First-principles data

r2SCAN+U predicts that LaCoSeO6 (P312, No. 149) has a mean Bader charge on lanthanum atoms of 2.31 e, a mean Bader charge on cobalt atoms of 1.54 e, a mean Bader charge on selenium atoms of 2.90 e and a mean Bader charge on oxygen atoms of -1.13 e.
r2SCAN gives In2Ga4Sn (Cmmm, No. 65) a real part of the dielectric function at 633 nm of -50 and an imaginary permittivity ε″ at 633 nm of 21.
r2SCAN gives NiCu3 (Fm-3m, No. 225) an absorptive part of the interband relative permittivity at 0.5 eV of 45, an absorptive part of the interband relative permittivity at 0.75 eV of 26, an absorptive part of the interband relative permittivity at 1 eV of 28, an absorptive part of the interband relative permittivity at 1.25 eV of 31, an absorptive part of the interband relative permittivity at 1.5 eV of 23 and an absorptive part of the interband relative permittivity at 2 eV of 17.
GW (G₀W₀@r2SCAN) predicts that LaAg(CO3)2 (C2/c, No. 15) has a computed energy band gap of 5.99 eV.
r2SCAN predicts that CaLaMg2Sn2 (P-3m1, No. 164) has a plasma energy of 3.27 eV, an rms band velocity at the Fermi level of 5.68 ×10⁵ m/s, a ρ0λ product of 27.4 ×10⁻¹⁶ Ω m², a smallest principal plasma frequency of 1.47 eV, a highest plasma frequency ωp in any direction of 3.87 eV and an electrical resistivity times electron mean free path (ρ·λ) for transport along the best axis of 20.1 ×10⁻¹⁶ Ω m².
r2SCAN gives NbFeSn (F-43m, No. 216) a ħω_p (intraband, unscreened) of 3.38 eV, a lowest bulk plasmon energy of 15.98 eV, a solar absorptance of an opaque sample of 53 %, a daylight transmission at 10 nm thickness of 22 % and a ⟨ε2^inter⟩ (800–2500 nm) of 9.4.
r2SCAN+rVV10 gives Ba6OSe3S2 (C2/m, No. 12) an energy above the convex hull of 81 meV atom⁻¹, a cohesive energy (E_coh) of 4.94 eV/atom and a ρ_calc of 4.90 g/cm³.
r2SCAN+U gives MgFe2SbO6 (P1, No. 1) an elastic stiffness constant C44 of 65.4 GPa, an elastic stiffness constant C55 of 77.6 GPa, an elastic stiffness constant C66 of 82.6 GPa, an elastic stiffness constant C14 of 11.1 GPa, an elastic stiffness constant C15 of 1.6 GPa and an elastic stiffness constant C16 of 0.1 GPa.
r2SCAN gives CaIr2Ge2 (I4/mmm, No. 139) an average Bader volume of Ca of 13.2 Å^3, an average Bader volume of Ir of 21.6 Å^3 and an average Bader volume of Ge of 16.6 Å^3.
HSE06 predicts that BaCo2(AsO4)2 (P-1, No. 2) has a computed minimum direct band gap of 4.11 eV.
r2SCAN predicts that Ni2RuZn (P4/mmm, No. 123) has an absorptive part of the interband relative permittivity at 0.5 eV of 99, an absorptive part of the interband relative permittivity at 0.75 eV of 80, an absorptive part of the interband relative permittivity at 1 eV of 59, an absorptive part of the interband relative permittivity at 1.25 eV of 44, an absorptive part of the interband relative permittivity at 1.5 eV of 34 and an absorptive part of the interband relative permittivity at 2 eV of 33.
r2SCAN gives V3W2Ru (P4/mmm, No. 123) a worst-axis ρ0λ of 10.3 ×10⁻¹⁶ Ω m².
r2SCAN predicts that Hf2FeNiBi2 (I-42d, No. 122) has a heat of formation of -0.23 eV/atom.
r2SCAN+rVV10 predicts that CeOAt (P4/nmm, No. 129) has a total magnetic moment per atom of 0.00 Bohr magnetons per atom.
r2SCAN predicts that ordered SrPt2Sn0.5Si1.5 (P-4m2, No. 115) has a Sr-4d N(EF) per eV per Sr atom of 0.37, a Pt-5d N(EF) per eV per Pt atom of 0.27, a Sn-5s N(EF) per eV per Sn atom of 0.032, a Sn-5p N(EF) per eV per Sn atom of 0.32 and a Si-3p N(EF) per eV per Si atom of 0.39.
r2SCAN predicts that La2AgAl3 (P63/mmc) has an average Bader volume of La of 23.6 Å^3, an average Bader volume of Ag of 25.5 Å^3 and an average Bader volume of Al of 20.5 Å^3.